Simulation summary

crystal  space group  system  functional  remark  result
slab model of the orthorhombic Pca21 HfO2 (111) surface (free-standing, 5 cation layers)  -  polar axis ∥ c, double-sided H2O adsorption at 6 per 45 Å² per face  r2SCAN on r2SCAN+rVV10 geometries  not checked against measurements; includes the effect of the field from its faces' net charge  slab energy in excess of the bulk crystal and free H2O at 0 K, divided by the total area of both surfaces -0.634 J/m2; formation energy relative to monoclinic P21/c bulk and gas-phase H2O at 0 K -116.1 meV per cation
wurtzite Al0.67Sc0.33N doped with O (6.25% of anion sites), charge-compensated by cation vacancies (2.08% of cation sites)  -  zero external stress, random alloy modelled by one Al31Sc16N45O3 SQS, no domain walls  LDA  not checked against measurements  e33 2.67 C m⁻²; e31 -0.73 C m⁻²; e15 -0.26 C m⁻²; effective thin-film piezoelectric coefficient e31,f -2.64 C m⁻²
p(2×2)-O/Ir(111) (0.25 ML, fcc hollow)  -  N atom (bonded to H and 2 C, and to Ir of the surface) of intact adsorbed pyrrole, surface coverage 0.98 nm⁻²  RPBE ΔSCF on r2SCAN+rVV10 geometries  its lab check passed, but had no case like this; a bond of the surface opens  E_B(N 1s) (E_F = 0, calibrated to one experimental line) 399.54 eV
a-InGaZnO4 at a low density of 5.24 g/cm³  -  O atom (neighbours Zn at 1.96 Å (which has 4 O), Ga at 1.97 Å (4 O), Zn at 2.12 Å (3 O), In at 2.32 Å (4 O); 3.11 Å from the defect) at an O vacancy (charge +1; the missing O was bonded to 1 In and 3 Zn; nearest metals In at 1.9 Å, Zn at 2.3 Å, Zn at 2.3 Å, Zn at 2.5 Å and Ga at 3.8 Å)  LAK on r2SCAN geometries  a learned potential made the glass; this form is never the stable one in HSE06  local s spin magnetization inside the PAW sphere 0.013 electrons; spin-up minus spin-down p occupancy of the atom's PAW sphere 0.078 electrons
α-cristobalite SiO2 cut along the (101) plane and hydroxylated to 4.9 Q³ Si–OH groups per nm²  -  etch step (*O)3Ti(OH) + HCl(g) → (*O)3TiCl + H2O(g) (HCl replacing OH; Ti in place of the reacting Si atom), 1.63 nm² surface cell  r2SCAN+rVV10  this method missed its lab check on barriers; a higher saddle may lie on the way; the saddle covers only a later part of the step  energy barrier measured from the path's initial state 0.29 eV; transition-state energy relative to the separated reactants -0.63 eV; ΔE_overall (maximum of later-state minus earlier-state energy, incl. desorption) 0.67 eV
silicon  -  palladium–hydrogen complex (Pd_Si–H_i), charge 0, spin 1/2, about C1 symmetry, nucleus: Si with 4 Si at 2.35 to 2.36 Å, 3.85 Å from the atom with the most spin  DD-PBE0 on HSE06 geometries  -  Voronoi spin population of the atom 0.027 electrons
Au  Fm-3m  Ti migration by the vacancy mechanism, path: the lowest for long-range travel, on Au's site, paired with a vacancy of Au  GGA-PBEsol  this method missed its lab check  migration volume ΔV_m = ∂E_m/∂P 3.2 Å^3; minimum ∂E_m/∂ε_biax over orientations, (111) plane, tensile strain positive -31 meV/%; rate of change of the diffusion barrier with equibiaxial tensile strain in the (111) plane, highest value over orientations -12 meV/%; (∂E_m/∂ε)_min over orientations, uniaxial stress along [100], tension positive -60 meV/%; maximum strain derivative of the migration barrier over orientations, uniaxial stress along [100] (tensile strain positive) 26 meV/%
one Sn atom on free-standing graphene with a six-atom hole (one ring) whose 6 rim atoms each carry one F  -  -  HSE06+rVV10 on r2SCAN+rVV10 geometries  not checked against measurements; a trap on the path costs more to leave; the highest hop lies on one face, not in the crossing  penetration barrier through the sheet from the landing site 0.81 eV
gas-phase dissociative ionization e⁻ + Me2SO2 → CH3SO2CH2⁺ (rearranged) + H + 2 e⁻  -  parent molecule: dimethyl sulfone  r2SCAN-D4//ωB97X-D3(BJ)  not checked against measurements  minimum energy thermochemically required for the reaction at 0 K 11.83 eV
single Rh atom on free-standing ML 1T-PtS2 with a top-bottom S vacancy pair at the shortest possible separation  -  -  rev-vdW-DF2 on r2SCAN+rVV10 geometries  the same calculation in r2SCAN+rVV10 missed its lab check; the empty opening is metastable  binding energy at the most stable site, relative to the free atom (positive = bound) 4.85 eV; E_TS − E_free atom for penetration through the sheet -3.15 eV; lowest-energy-site energy with respect to an adatom on the pristine monolayer -1.48 eV; energy change from an adatom on the pristine sheet to the transition state for crossing the sheet 0.22 eV
clean (101) facet of anatase-phase TiO2  -  ordered monolayer of the phosphonic acid C8H19O3P (R-PO(OH)2 → RPO3H* + H*, R = octyl, H* on a surface anion), 3.45 molecules/nm², 2 per cell  optB88-vdW on rev-vdW-DF2 geometries  not checked against measurements  average reaction energy per adsorbate (uncoated surface and gas as reference, negative = favourable) -3.15 eV
monoclinic (P21/c) Hf0.5Zr0.5O2 with Eu on 6.25% of the cation sites and compensating vacancies on 1.56% of the O sites  -  stress-free, one quasi-random Hf15Zr15Eu2O63 cell  HSE  not checked against measurements; 4f levels left out  calculated bandgap (counting any defect levels) 5.1 eV